Computed values

ωB97X-D3(BJ) predicts that the gas-phase protolysis Pt(acac)2 + (CH3)2NNH2 → Pt(CH3N(CH3)NH)(acac) + Hacac (Hacac: acetylacetone (enol), acac: acetylacetonate) has a Pt-O distance (reacting bond in the first reactant) of 1.99 Å, a Pt-O Mayer bond order (reacting bond in the first reactant) of 1.21, a Hirshfeld charge on the Pt in the first reactant of 0.34 e, a H-N distance (reacting bond in the second reactant) of 1.01 Å and a H-N Mayer bond order (reacting bond in the second reactant) of 0.99.